r2SCAN run on InGaZnO4 quenched into the amorphous state at 270 K ps⁻¹, O atom (bonded to 2 In, 1 Ga and 1 Zn; 3.27 Å from the defect) at interstitial H (charge -1; as H on metal; nearest metals Ga at 1.6 Å, Zn at 2.3 Å, Zn at 2.5 Å, In at 3.1 Å and Ga at 3.1 Å) (remark: not checked against measurements; a learned potential made the glass; usually not the lowest form at this charge; without the cell's charged background, about 0.2 eV higher per unit of positive charge; with the core hole its sign may differ) finished: O 1s binding energy shift in the initial-state approximation, relative to the O mean in the pristine film = 0.00 eV, O 1s binding energy shift in the initial-state approximation, relative to the same atom without the defect = -0.08 eV